Simulation summary

According to HLE16, the cesium barium antimonide CsBaSb (P4/nmm) (remark: doubtful) has an effective mass of electrons of 1.38 m_e.
According to r²SCAN, AgCdI3 (C2/m) has an effective mass of electrons of 0.25 m_e.
At the DFT-LDA level, Pt3S5O (R3) (remark: doubtful) shows an effective mass of electrons of 0.35 m_e.
According to r²SCAN, BaAs2B2O7 (R32) has an effective mass of electrons of 0.90 m_e.
According to r²SCAN, the strontium ruthenium mercury hydride SrRuHgH6 (R3m) (remark: doubtful) has an effective mass of electrons of 2.01 m_e.
At the TM level, the potassium lithium cadmium sulfide KLiCdS2 (P3m1) shows an effective mass of electrons of 0.24 m_e.
According to GGA-PBEsol, CdZn4S2Te3 (Cm) has an effective mass of electrons of 0.10 m_e.
At the DFT-LDA level, BaCaPBr (R-3m) shows an effective mass of electrons of 0.66 m_e.
At the DFT-LDA level, Sr2Ca2MgCdAs2Sb2 (Cm) shows an effective mass of electrons of 0.27 m_e.
At the optB88-vdW level, Sn3Se4TeS (Cm) (remark: doubtful: the gap is so narrow that the bands may be inverted) shows an effective mass of electrons of 0.27 m_e.
According to HISS+SOC, Pb4SSe2Te (P-4m2) (remark: doubtful) has an effective mass of electrons of 0.56 m_e.
At the GAM level, NaHgSbTe4 (I-4) shows an effective mass of electrons of 0.29 m_e.
At the DFT-LDA level, Ba4Sr2Te5S (Cm) (remark: doubtful) shows an effective mass of electrons of 0.36 m_e.
At the WC level, the sodium indium gallium telluride Na2InGaTe4 (I-42m) shows an effective mass of electrons of 0.13 m_e.
According to TASK, the chromium cadmium aluminum fluoride CrCdAlF6 (P312) has an effective mass of electrons of 2.52 m_e.
According to r²SCAN, ScPtP (F-43m) has an effective mass of electrons of 0.06 m_e.
According to vdW-DF-cx, GaAsO4 (Cmmm) has an effective mass of electrons of 0.20 m_e.
At the GGA-PBEsol level, InPS2Se2 (P1) (remark: doubtful: two programs disagree under PBEsol) shows an effective mass of electrons of 1.14 m_e.
According to GGA-PBEsol, Mg2AgAlTe4 (I-42m) has an effective mass of electrons of 0.14 m_e.
According to r²SCAN+rVV10, Ba4SiGeO4Se4 (Pm) has an effective mass of electrons of 0.46 m_e.
At the r²SCAN level, NaAg3TiS4 (P-43m) (remark: doubtful) shows an effective mass of electrons of 1.90 m_e.
According to GGA-PBEsol, the cesium nitride CsN3 (R-3m) has an effective mass of electrons of 0.83 m_e.
According to r²SCAN, the calcium magnesium silicide CaMgSi (F-43m) has an effective mass of electrons of 0.37 m_e.
At the r²SCAN+D4 level, CdZn3SeTe3 (R3m) shows an effective mass of electrons of 0.12 m_e.
According to r²SCAN, the calcium zinc oxide Ca3ZnO4 (Pm) has an effective mass of electrons of 0.38 m_e.
At the r²SCAN level, the barium strontium vanadium oxide Ba2SrV2O8 (R-3m) shows an effective mass of electrons of 2.03 m_e.
According to r²SCAN+D3(BJ), ScBi2SbSe2Te4 (Pm) has an effective mass of electrons of 0.28 m_e.
According to r²SCAN, Hg2SiGeSe2 (Pc) (remark: doubtful: it relaxed to a cell whose proportions differ from the given one's by over 8%) has an effective mass of electrons of 0.28 m_e.
According to rVV10, AgGaP2Se4S2 (C2) has an effective mass of electrons of 0.19 m_e.
According to r²SCAN, Ge7S2SeTe4 (R3m) (remark: doubtful: the gap is so narrow that the bands may be inverted) has an effective mass of electrons of 0.25 m_e.
At the TASK level, LiMgN3O6 (R3m) shows an effective mass of electrons of 2.89 m_e.
At the mBJ level, Pb4CdTe5 (I4/m) shows an effective mass of electrons of 0.20 m_e.